First-principles data

Within HSE06 on r2SCAN geometries, a Ga atom (bonded to 4 O at 1.84 to 1.86 Å) in amorphous InGaZnO4 of low density (4.75 g/cm³) (defect-free, quenched sample 1) (remark: such values missed their lab check; a learned potential made the glass) is found to have a quadrupole coupling C_Q of ⁷¹Ga of 17.6 MHz.